Calculated properties

r²SCAN and r²SCAN+rVV10 run on BaCaSe3Zn (Cmcm) finished: low-frequency dielectric constant = 12
r²SCAN run on quartz (O2Si) (P3_221) finished: low-frequency dielectric constant = 4; vs observed: static permittivity = 4.5 (quartz, at 1.8 GHz)
r²SCAN+rVV10 and HSE06 run on C6H12MnN8O4 (P-1) finished: low-frequency dielectric constant = 5
r²SCAN+rVV10 and HSE06 run on CuAuF5 (C2/c) finished: low-frequency dielectric constant = 5
r²SCAN+U and HSE06 run on Bi2NiMnO6 (P21/c) finished: low-frequency dielectric constant = 89
r²SCAN run on MgNaO6WY (P2_1) finished: low-frequency dielectric constant = 16
r²SCAN run on AgBiS2 (R-3m) finished: low-frequency dielectric constant = 88
r²SCAN run on Li2O (Fm-3m) finished: low-frequency dielectric constant = 7; vs observed: static permittivity = 6 (at 7-15 GHz, before irradiation, microwave cavity perturbation)
r²SCAN and r²SCAN+rVV10 run on Se2W (P-6m2) finished: low-frequency dielectric constant = 12; vs observed: Se2W (P63/mmc): static permittivity = 9 (along c)
r²SCAN+U and HSE06 run on CrO6TeTm (P-31c) finished: low-frequency dielectric constant = 12
r²SCAN run on B4CO4 (I-4) finished: low-frequency dielectric constant = 8
r²SCAN run on O6Sr2WZn (I4/m) finished: low-frequency dielectric constant = 28; vs observed: Sr(Zn0.5W0.5)O3 (alloy, P21/c): static permittivity = 27.5 (ceramic, at 7.0 GHz)
r²SCAN run on CaLu2O4 (Pnma) finished: low-frequency dielectric constant = 30
r²SCAN run on Zr2ON2 (P1) finished: low-frequency dielectric constant = 28
r²SCAN run on C3Sr3Te (P-6m2) finished: low-frequency dielectric constant = 16
r²SCAN run on LaBiO4 (I41/a) finished: low-frequency dielectric constant = 36